Crystal	Symmetry	Method	Result
Zn$_{4}$MnO$_{5}$	Cm	r²SCAN+U	shortest Zn–O bond length 1.96 angstrom; shortest Mn–O bond length 2.03 angstrom
C$_{10}$H$_{8}$N$_{8}$Pt	C2/c	r²SCAN+rVV10	electron effective mass at 14° from the c axis 24 m₀; m$_{e}$*[010] 27 m₀; electron effective mass at 14° from the normal to the bc plane 34 m₀
Tl$_{2}$BaMnCl$_{6}$	P2$_{1}$/c	r²SCAN+U+rVV10	⟨q$_{Bader}$⟩(Tl) 0.75 e; ⟨q$_{Bader}$⟩(Ba) 1.60 e; ⟨q$_{Bader}$⟩(Mn) 1.47 e; ⟨q$_{Bader}$⟩(Cl) -0.76 e
ZnSeF	C2	r²SCAN shifted to the HSE06 gap	refractive index n (λ → ∞) 1.99; optical dielectric constant 3.98; refractive index n (λ = 589 nm) 2.10; Δn (long-wavelength limit) 0.329; birefringence Δn at 589 nm 0.430; direct optical absorption onset E$_{onset}$ at 1 μm⁻¹ 2.76 eV